Simulation summary

r²SCAN gives strontium digallide in P6/mmm a lowest optical phonon at the zone centre (negative if imaginary) of 72.00 cm⁻¹.
PET-OMat-S (machine-learned potential) predicts that B2 NiMn in Pm$\bar{3}$m (using the NiAl cell parameters) (remark: without LO-TO splitting) has a top optical phonon of 256 cm-1.
r²SCAN predicts that Cd5HgS3Se3 in P3m1 has an elastic Debye temperature of 187.6 K.
HSE predicts that cubic cadmium sulphide in F$\bar{4}$3m has a theoretical band gap of 1.85 eV. As measured, it has a band gap of 2.4 eV (sphalerite).
PET-OMat-S (machine-learned potential) gives wurtzite indium(III) nitride in P6$_3$mc (-3% (10$\bar{1}$0) biaxial strain) an energy relative to the unstrained cell of 19.39 meV/atom and a mean in-plane stress, positive in tension of -6.454 GPa.
MACE-MPA-0 (machine-learned potential) gives α-aluminum oxide in R$\bar{3}$c (-3.6% (0001) biaxial strain) an energy relative to the unstrained cell of 42.00 meV/atom and a mean in-plane stress, positive in tension of -22.72 GPa.
LDA predicts that WRu$_3$N$_4$ in P$\bar{3}$m1 has a density of 11.73 g/cm³, a mean distance to the nearest neighbour of 2.083 Å, a lattice constant a of 2.865 Å, a lattice constant c of 10.81 Å and a mean distance from the Ru site to its 6 nearest neighbours of 2.149 Å.
r²SCAN predicts that ilmenite-type manganese metagermanate in R$\bar{3}$ has a theoretical band gap of 2.01 eV.
GGA-PBEsol gives a 2D form of VSeTe a net moment of 0.33 μB/atom.
LDA gives a 2D form of LiBiBr$_4$ a theoretical band gap of 2.50 eV.
GGA-PBEsol gives MoGe in P2$_1$3 (+1% (001) biaxial strain) a volume of 15.3 Å³/atom.
r²SCAN predicts that KNaH$_4$N$_2$ in Pm has a volume of 12.1 Å³/atom.